Within r2SCAN+rVV10, an isolated slab with 8 metal-atom layers built from bulk P42/nmc Hf0.5Zr0.5O2 in the (101) orientation (indexed on a 3.6 × 3.6 × 5.2 Å cell, Hf and Zr in alternate planes, in-plane lattice relaxed, with areas as cut, bare) (remark: not checked against measurements) is found to have an effective coordination number in cation layer 1 (counted from the face with the higher vacuum level) of 6.5, an effective coordination number in cation layer 2 (counted from the face with the higher vacuum level) of 7.1, an effective coordination number in cation layer 3 (counted from the face with the higher vacuum level) of 6.8, an effective coordination number in cation layer 4 (counted from the face with the higher vacuum level) of 6.7, an effective coordination number in cation layer 5 (counted from the face with the higher vacuum level) of 6.7 and an effective coordination number in cation layer 6 (counted from the face with the higher vacuum level) of 6.8.